Relaxed structures from a DFT study of CH3CHCH3 adsorbed on Al-terminated Ni2Al3(10-11)

They can include metastable forms and reference structures, such as a clean host or a free molecule. Learned potentials proposed many of the starting structures, and made any amorphous part.

A slab (Al60C3H7Ni30), relaxed in rev-vdW-DF2 with the first 50 atoms held:
100
Lattice="11.7163 0 0 -5.5533 10.3166 0 0 0 25" pbc="T T F"
Al 5.361 1.13 6
Al 1.908 3.193 6
Al -1.546 5.256 6
Al 6.716 7.32 6
Al 3.262 9.383 6
Al 2.685 0.572 6.107
Al 8.154 1.882 6.054
Al -0.769 2.635 6.107
Al 4.7 3.946 6.054
Al 7.493 4.698 6.107
Al 1.246 6.009 6.054
Al 4.039 6.762 6.107
Al -2.208 8.072 6.054
Al 0.585 8.825 6.107
Al 6.055 10.136 6.054
Ni 9.837 0.777 7.418
Ni 6.383 2.841 7.418
Ni 2.929 4.904 7.418
Ni -0.524 6.967 7.418
Ni -3.978 9.031 7.418
Ni 7.162 0.221 7.528
Ni 3.708 2.284 7.528
Ni 0.254 4.348 7.528
Ni -3.2 6.411 7.528
Ni 5.063 8.474 7.528
Al 2.598 0.427 8.839
Al -0.856 2.49 8.839
Al 7.407 4.553 8.839
Al 3.953 6.617 8.839
Al 0.499 8.68 8.839
Al 5.391 1.179 8.892
Al 8.184 1.932 8.946
Al 1.937 3.243 8.892
Al 4.73 3.995 8.946
Al -1.517 5.306 8.892
Al 1.276 6.059 8.946
Al 6.746 7.369 8.892
Al -2.178 8.122 8.946
Al 3.292 9.433 8.892
Al 6.085 10.185 8.946
Ni 7.074 0.074 10.257
Ni 3.62 2.138 10.257
Ni 0.166 4.201 10.257
Ni -3.287 6.264 10.257
Ni 4.975 8.328 10.257
Ni 0.945 1.582 10.366
Ni 9.207 3.645 10.366
Ni 5.753 5.708 10.366
Ni 2.299 7.771 10.366
Ni -1.155 9.835 10.366
Al 8.099 1.81 11.633
Al 4.663 3.862 11.633
Al 1.211 5.924 11.635
Al 5.997 10.064 11.635
Al 2.609 0.451 11.709
Al -0.851 2.518 11.72
Al -1.469 5.349 11.74
Al 3.975 6.635 11.721
Al 6.761 7.431 11.741
Al -2.26 7.984 11.652
Al 0.515 8.701 11.709
Al 5.413 1.216 11.76
Al 1.963 3.278 11.774
Al 7.447 4.621 11.791
Al 3.311 9.473 11.774
Ni 0.82 1.394 13.211
Ni 6.421 2.904 13.244
Ni 9.062 3.457 13.238
Ni 5.658 5.492 13.239
Ni -0.473 7.058 13.245
Ni 2.193 7.573 13.212
Ni -3.922 9.118 13.245
Ni -1.268 9.645 13.207
Ni 9.891 0.849 13.27
Ni 2.967 4.985 13.269
Al 7.972 1.564 14.388
Al 4.506 3.636 14.389
Al -1.643 5.281 14.408
Al 1.036 5.703 14.398
Al 6.784 7.247 14.409
Al 5.885 9.805 14.398
Al 2.718 0.643 14.462
Al 5.344 1.102 14.454
Al -0.75 2.729 14.462
Al 1.876 3.171 14.483
Al 4.113 6.823 14.462
Al -2.351 7.831 14.456
Al 0.633 8.889 14.461
Al 3.258 9.345 14.483
Al 7.414 4.563 14.76
C 7.31 4.378 16.792
H 7.532 2.2 16.924
H 5.271 3.581 16.939
H 9.082 3.09 17.004
H 5.358 5.365 17.03
H 7.852 5.26 17.181
C 8.02 3.123 17.301
C 5.875 4.433 17.316
H 7.986 3.046 18.404
H 5.835 4.362 18.42

A slab (Al60C3H7Ni30), relaxed in rev-vdW-DF2 with the first 50 atoms held:
100
Lattice="11.7163 0 0 -5.5533 10.3166 0 0 0 25" pbc="T T F"
Al 5.361 1.13 6
Al 1.908 3.193 6
Al -1.546 5.256 6
Al 6.716 7.32 6
Al 3.262 9.383 6
Al 2.685 0.572 6.107
Al 8.154 1.882 6.054
Al -0.769 2.635 6.107
Al 4.7 3.946 6.054
Al 7.493 4.698 6.107
Al 1.246 6.009 6.054
Al 4.039 6.762 6.107
Al -2.208 8.072 6.054
Al 0.585 8.825 6.107
Al 6.055 10.136 6.054
Ni 9.837 0.777 7.418
Ni 6.383 2.841 7.418
Ni 2.929 4.904 7.418
Ni -0.524 6.967 7.418
Ni -3.978 9.031 7.418
Ni 7.162 0.221 7.528
Ni 3.708 2.284 7.528
Ni 0.254 4.348 7.528
Ni -3.2 6.411 7.528
Ni 5.063 8.474 7.528
Al 2.598 0.427 8.839
Al -0.856 2.49 8.839
Al 7.407 4.553 8.839
Al 3.953 6.617 8.839
Al 0.499 8.68 8.839
Al 5.391 1.179 8.892
Al 8.184 1.932 8.946
Al 1.937 3.243 8.892
Al 4.73 3.995 8.946
Al -1.517 5.306 8.892
Al 1.276 6.059 8.946
Al 6.746 7.369 8.892
Al -2.178 8.122 8.946
Al 3.292 9.433 8.892
Al 6.085 10.185 8.946
Ni 7.074 0.074 10.257
Ni 3.62 2.138 10.257
Ni 0.166 4.201 10.257
Ni -3.287 6.264 10.257
Ni 4.975 8.328 10.257
Ni 0.945 1.582 10.366
Ni 9.207 3.645 10.366
Ni 5.753 5.708 10.366
Ni 2.299 7.771 10.366
Ni -1.155 9.835 10.366
Al 4.644 3.874 11.634
Al 1.191 5.936 11.634
Al -2.246 7.989 11.631
Al 6.021 10.05 11.636
Al 2.62 0.444 11.721
Al 5.405 1.239 11.745
Al 8.1 1.796 11.653
Al -0.839 2.51 11.709
Al 7.417 4.578 11.71
Al 3.959 6.647 11.724
Al 3.34 9.478 11.734
Al 1.956 3.283 11.773
Al -1.495 5.342 11.761
Al 6.772 7.404 11.774
Al 0.539 8.747 11.789
Ni 9.889 0.867 13.247
Ni 0.839 1.383 13.213
Ni 6.44 2.928 13.246
Ni 9.096 3.458 13.208
Ni 5.627 5.519 13.214
Ni -0.487 7.032 13.234
Ni 2.156 7.585 13.238
Ni -1.251 9.617 13.237
Ni 2.984 4.973 13.268
Ni -3.941 9.111 13.269
Al 5.433 1.051 14.416
Al 4.53 3.609 14.398
Al 1.066 5.696 14.388
Al -2.401 7.761 14.385
Al 3.17 9.406 14.397
Al 5.847 9.832 14.402
Al 2.761 0.632 14.462
Al 8.011 1.643 14.454
Al -0.723 2.697 14.461
Al 1.903 3.155 14.483
Al 7.528 4.772 14.461
Al -1.558 5.231 14.459
Al 4.053 6.849 14.471
Al 6.68 7.299 14.483
Al 0.51 8.693 14.757
H -1.755 7.924 16.816
C 0.4 8.4 16.773
H 0.668 7.325 16.874
H -1.366 9.623 17.2
C -1.015 8.583 17.319
H 2.441 9.044 17.276
H 1.205 10.295 17.511
C 1.399 9.212 17.599
H -1.078 8.336 18.396
H 1.343 8.952 18.673

A slab (Al60C3H7Ni30), relaxed in rev-vdW-DF2 with the first 50 atoms held:
100
Lattice="11.7163 0 0 -5.5533 10.3166 0 0 0 25" pbc="T T F"
Al 5.361 1.13 6
Al 1.908 3.193 6
Al -1.546 5.256 6
Al 6.716 7.32 6
Al 3.262 9.383 6
Al 2.685 0.572 6.107
Al 8.154 1.882 6.054
Al -0.769 2.635 6.107
Al 4.7 3.946 6.054
Al 7.493 4.698 6.107
Al 1.246 6.009 6.054
Al 4.039 6.762 6.107
Al -2.208 8.072 6.054
Al 0.585 8.825 6.107
Al 6.055 10.136 6.054
Ni 9.837 0.777 7.418
Ni 6.383 2.841 7.418
Ni 2.929 4.904 7.418
Ni -0.524 6.967 7.418
Ni -3.978 9.031 7.418
Ni 7.162 0.221 7.528
Ni 3.708 2.284 7.528
Ni 0.254 4.348 7.528
Ni -3.2 6.411 7.528
Ni 5.063 8.474 7.528
Al 2.598 0.427 8.839
Al -0.856 2.49 8.839
Al 7.407 4.553 8.839
Al 3.953 6.617 8.839
Al 0.499 8.68 8.839
Al 5.391 1.179 8.892
Al 8.184 1.932 8.946
Al 1.937 3.243 8.892
Al 4.73 3.995 8.946
Al -1.517 5.306 8.892
Al 1.276 6.059 8.946
Al 6.746 7.369 8.892
Al -2.178 8.122 8.946
Al 3.292 9.433 8.892
Al 6.085 10.185 8.946
Ni 7.074 0.074 10.257
Ni 3.62 2.138 10.257
Ni 0.166 4.201 10.257
Ni -3.287 6.264 10.257
Ni 4.975 8.328 10.257
Ni 0.945 1.582 10.366
Ni 9.207 3.645 10.366
Ni 5.753 5.708 10.366
Ni 2.299 7.771 10.366
Ni -1.155 9.835 10.366
Al 8.11 1.799 11.648
Al 4.649 3.861 11.638
Al 1.196 5.923 11.639
Al -2.26 7.994 11.646
Al 2.601 0.43 11.695
Al -0.852 2.498 11.703
Al 7.415 4.568 11.703
Al 3.977 6.657 11.731
Al 0.508 8.696 11.706
Al 3.311 9.492 11.744
Al 5.991 10.027 11.719
Al 5.415 1.22 11.775
Al 1.959 3.277 11.769
Al -1.492 5.346 11.774
Al 6.787 7.411 11.752
Ni 0.844 1.412 13.191
Ni 9.086 3.474 13.204
Ni 5.634 5.521 13.187
Ni 2.193 7.579 13.188
Ni -1.25 9.646 13.208
Ni 9.938 0.841 13.299
Ni 6.457 2.921 13.281
Ni 2.973 4.977 13.263
Ni -0.489 7.068 13.282
Ni -3.966 9.149 13.292
Al 2.76 0.666 14.42
Al 8.024 1.559 14.409
Al -0.732 2.734 14.438
Al 4.539 3.654 14.409
Al 7.531 4.841 14.439
Al 1.073 5.741 14.414
Al 6.578 7.397 14.422
Al -2.436 7.796 14.404
Al 0.688 8.92 14.445
Al 3.389 9.3 14.405
Al 5.382 1.106 14.482
Al 1.891 3.182 14.467
Al -1.569 5.257 14.481
Al 4.033 6.747 14.52
Al 6.041 10.107 14.811
C -0.011 0.046 16.831
H 2.19 0.168 16.943
H -0.107 1.147 16.945
H -4.027 8.869 17.276
H 4.018 10.031 17.257
C -4.213 9.95 17.413
H 5.046 8.608 17.523
C 5.012 9.708 17.613
H -4.151 10.159 18.498
H 5.067 9.952 18.691

A slab (Al60C3H7Ni30), relaxed in rev-vdW-DF2 with the first 50 atoms held:
100
Lattice="11.7163 0 0 -5.5533 10.3166 0 0 0 25" pbc="T T F"
Al 5.361 1.13 6
Al 1.908 3.193 6
Al -1.546 5.256 6
Al 6.716 7.32 6
Al 3.262 9.383 6
Al 2.685 0.572 6.107
Al 8.154 1.882 6.054
Al -0.769 2.635 6.107
Al 4.7 3.946 6.054
Al 7.493 4.698 6.107
Al 1.246 6.009 6.054
Al 4.039 6.762 6.107
Al -2.208 8.072 6.054
Al 0.585 8.825 6.107
Al 6.055 10.136 6.054
Ni 9.837 0.777 7.418
Ni 6.383 2.841 7.418
Ni 2.929 4.904 7.418
Ni -0.524 6.967 7.418
Ni -3.978 9.031 7.418
Ni 7.162 0.221 7.528
Ni 3.708 2.284 7.528
Ni 0.254 4.348 7.528
Ni -3.2 6.411 7.528
Ni 5.063 8.474 7.528
Al 2.598 0.427 8.839
Al -0.856 2.49 8.839
Al 7.407 4.553 8.839
Al 3.953 6.617 8.839
Al 0.499 8.68 8.839
Al 5.391 1.179 8.892
Al 8.184 1.932 8.946
Al 1.937 3.243 8.892
Al 4.73 3.995 8.946
Al -1.517 5.306 8.892
Al 1.276 6.059 8.946
Al 6.746 7.369 8.892
Al -2.178 8.122 8.946
Al 3.292 9.433 8.892
Al 6.085 10.185 8.946
Ni 7.074 0.074 10.257
Ni 3.62 2.138 10.257
Ni 0.166 4.201 10.257
Ni -3.287 6.264 10.257
Ni 4.975 8.328 10.257
Ni 0.945 1.582 10.366
Ni 9.207 3.645 10.366
Ni 5.753 5.708 10.366
Ni 2.299 7.771 10.366
Ni -1.155 9.835 10.366
Al 8.103 1.797 11.639
Al 4.648 3.867 11.646
Al -2.252 7.989 11.646
Al 6.004 10.05 11.639
Al 2.608 0.442 11.704
Al -0.831 2.532 11.732
Al 1.979 3.286 11.749
Al 7.416 4.569 11.704
Al -1.499 5.364 11.749
Al 1.182 5.901 11.721
Al 3.954 6.62 11.697
Al 0.501 8.683 11.697
Al 5.415 1.22 11.775
Al 6.77 7.41 11.775
Al 3.313 9.469 11.766
Ni 0.825 1.395 13.187
Ni 9.099 3.451 13.187
Ni 5.658 5.519 13.208
Ni 2.199 7.603 13.204
Ni -1.276 9.662 13.208
Ni 9.883 0.853 13.26
Ni 6.419 2.942 13.28
Ni 2.939 5.024 13.295
Ni -0.423 7.032 13.296
Ni -3.905 9.11 13.28
Al 2.721 0.711 14.441
Al 7.976 1.608 14.411
Al 1.771 3.267 14.416
Al 4.473 3.67 14.402
Al 7.599 4.797 14.441
Al -1.416 5.171 14.416
Al 4.117 6.854 14.422
Al -2.342 7.741 14.403
Al 0.63 8.938 14.422
Al 5.898 9.85 14.412
Al 5.335 1.135 14.482
Al -0.777 2.622 14.525
Al 6.733 7.299 14.482
Al 3.258 9.375 14.459
Al 1.23 5.981 14.814
C 1.314 6.119 16.847
H 3.266 5.131 17.081
H 3.347 6.914 17.062
H -0.469 7.388 17.079
H 1.073 8.288 17.064
H 0.77 5.219 17.192
C 2.739 6.048 17.396
C 0.588 7.348 17.396
H 2.758 6.071 18.502
H 0.598 7.374 18.502

A slab (Al60C3H7Ni30), relaxed in rev-vdW-DF2 with the first 50 atoms held:
100
Lattice="11.7163 0 0 -5.5533 10.3166 0 0 0 25" pbc="T T F"
Al 5.361 1.13 6
Al 1.908 3.193 6
Al -1.546 5.256 6
Al 6.716 7.32 6
Al 3.262 9.383 6
Al 2.685 0.572 6.107
Al 8.154 1.882 6.054
Al -0.769 2.635 6.107
Al 4.7 3.946 6.054
Al 7.493 4.698 6.107
Al 1.246 6.009 6.054
Al 4.039 6.762 6.107
Al -2.208 8.072 6.054
Al 0.585 8.825 6.107
Al 6.055 10.136 6.054
Ni 9.837 0.777 7.418
Ni 6.383 2.841 7.418
Ni 2.929 4.904 7.418
Ni -0.524 6.967 7.418
Ni -3.978 9.031 7.418
Ni 7.162 0.221 7.528
Ni 3.708 2.284 7.528
Ni 0.254 4.348 7.528
Ni -3.2 6.411 7.528
Ni 5.063 8.474 7.528
Al 2.598 0.427 8.839
Al -0.856 2.49 8.839
Al 7.407 4.553 8.839
Al 3.953 6.617 8.839
Al 0.499 8.68 8.839
Al 5.391 1.179 8.892
Al 8.184 1.932 8.946
Al 1.937 3.243 8.892
Al 4.73 3.995 8.946
Al -1.517 5.306 8.892
Al 1.276 6.059 8.946
Al 6.746 7.369 8.892
Al -2.178 8.122 8.946
Al 3.292 9.433 8.892
Al 6.085 10.185 8.946
Ni 7.074 0.074 10.257
Ni 3.62 2.138 10.257
Ni 0.166 4.201 10.257
Ni -3.287 6.264 10.257
Ni 4.975 8.328 10.257
Ni 0.945 1.582 10.366
Ni 9.207 3.645 10.366
Ni 5.753 5.708 10.366
Ni 2.299 7.771 10.366
Ni -1.155 9.835 10.366
Al 8.12 1.797 11.636
Al 1.189 5.938 11.635
Al -2.263 7.999 11.634
Al 6.016 10.052 11.631
Al 5.439 1.224 11.736
Al -0.833 2.508 11.721
Al 1.951 3.303 11.744
Al 4.647 3.86 11.652
Al 7.423 4.574 11.708
Al 3.963 6.642 11.71
Al 0.505 8.711 11.724
Al 2.638 0.494 11.789
Al -1.499 5.346 11.773
Al 6.768 7.406 11.761
Al 3.318 9.467 11.774
Ni 0.847 1.365 13.236
Ni 6.434 2.931 13.247
Ni 9.101 3.446 13.213
Ni 2.985 4.992 13.245
Ni 5.641 5.521 13.208
Ni 2.173 7.583 13.213
Ni -3.941 9.096 13.236
Ni -1.299 9.649 13.239
Ni 9.874 0.858 13.269
Ni -0.471 7.037 13.269
Al 5.268 1.153 14.4
Al 7.946 1.579 14.402
Al 1.975 3.118 14.413
Al 1.077 5.676 14.398
Al -2.388 7.76 14.39
Al 5.86 9.823 14.383
Al -0.695 2.695 14.463
Al 4.555 3.704 14.451
Al 7.539 4.76 14.461
Al -1.551 5.218 14.483
Al 4.075 6.837 14.462
Al 6.704 7.293 14.458
Al 0.599 8.913 14.472
Al 3.225 9.363 14.483
Al 2.607 0.443 14.758
C 2.481 0.183 16.778
H -5.19 9.878 16.797
H -2.733 9.449 16.91
H 0.629 1.293 17.145
C 1.047 0.282 17.295
H 4.46 0.985 17.305
H 3.133 2.147 17.484
C 3.403 1.083 17.604
H 0.979 0.058 18.376
H 3.34 0.847 18.682
